DFT results

## IrMnBr6 (C2/c, #15)
DFT-LDA results
net magnetic moment: 0.50 μB/atom

## Ni3Pd2(100) surface (C2/m, #12), 11.2 Å slab
r²SCAN results
net magnetic moment: 0.63 μB/atom

## Fe2MoB4 (Immm, #71)
r²SCAN results
net magnetic moment: 0.29 μB/atom

## Cu6CoPt (P4/mmm, #123)
revPBE results
net magnetic moment: 0.19 μB/atom

## B2 CoFe (Pm-3m), (110) surface, 9.9 Å film
GGA-PBE results
net magnetic moment: 2.25 μB/atom

## NaMnH4 (Cmmm), (010) surface, 13.5 Å film
GGA-PBEsol results
net magnetic moment: 0.47 μB/atom

## L12 Pt3Mn(111) surface (Pm-3m, #221), 11.2 Å slab
optB86b-vdW results
net magnetic moment: 1.10 μB/atom

## CoCuAl (F-43m), (110) surface, 7.7 Å film
GGA-PBEsol results
net magnetic moment: 0.48 μB/atom

## Fe3Ni2 (R-3m), (10-11) surface, 9.9 Å film
GGA-PBE results
net magnetic moment: 1.87 μB/atom

## CuCo4(001) surface (Immm, #71), 6.1 Å slab
GGA-PBE results
net magnetic moment: 1.36 μB/atom

## Cu3Co(001) surface (C2/c, #15), 7.0 Å slab
r²SCAN results
net magnetic moment: 0.46 μB/atom

## PdCo, thin film exposing the (100) face, parent-cubic {110} orientation, thickness of about 8 Å, with replacement of the outermost palladium by nickel
GGA-PBEsol results
net magnetic moment: 1.18 μB/atom